monoclinic LaTl3Sb2Te6 (C2/m, No. 12)
functional: r²SCAN+rVV10
field gradient Vzz (La): 3.31 ×10²¹ V/m²
field gradient's asymmetry (La): 0.54
quadrupole coupling size (La): 16.5 MHz
highest NQR line (La): 3.43 MHz
field gradient Vzz (Sb): -3.01 ×10²¹ V/m²
field gradient's asymmetry (Sb): 0.28

tetragonal Sn3Ru4Ti (I4/mmm, No. 139)
functional: r2SCAN meta-GGA
interband ε2 (3 eV): 25
interband ε2 (5 eV): 11

monoclinic C16H13FN2O6 (P21, No. 4)
functional: r²SCAN+rVV10 shifted to the HSE06 gap
refractive index at 589 nm (at 42° from c): 1.64
refractive index at 589 nm (along b): 1.78
refractive index at 589 nm (at 29° from a): 1.86

hexagonal Co3Mo4 (P6/mmm, No. 191)
functional: r2SCAN meta-GGA
site moments (Co): 1.67 μB

C14H10ClN3O3S (P-1)
functional: r²SCAN+rVV10
hole mass (at 7° from the normal to the bc plane): 38 m_e

Ba4As (Cm)
functional: r²SCAN+rVV10
magnetisation: 0.040 T
spin polarisation at Fermi level: 20 %

monoclinic CrYLaN4 (P21/m, No. 11)
functional: r2SCAN meta-GGA
mean Bader basin volume (La): 19.5 Å³
mean Bader basin volume (Y): 13.0 Å³
mean Bader basin volume (Cr): 7.2 Å³
mean Bader basin volume (N): 15.3 Å³

monoclinic Cs4HClF2 (P2/m, No. 10)
functional: HSE06 hybrid DFT
theoretical band gap: 4.4 eV

orthorhombic SnPd2Ti2 (Cmcm, No. 63)
functional: r2SCAN meta-GGA
volume: 17 Å³ per atom

orthorhombic Sc4NS3 (Cmmm, No. 65)
functional: r2SCAN meta-GGA
resistivity times mean free path along worst axis: 24.8 ×10⁻¹⁶ Ω m²

La2Ni4BiAs3 (P-4m2)
functional: r2SCAN meta-GGA
nearest neighbours (Ni–As): 2.36 Å
nearest neighbours (Ni–Bi): 2.54 Å
nearest neighbours (La–Ni): 3.10 Å

rhombohedral Pt8La3Sb (R3m, No. 160)
functional: r2SCAN meta-GGA
resistivity times mean free path along worst axis: 35.7 ×10⁻¹⁶ Ω m²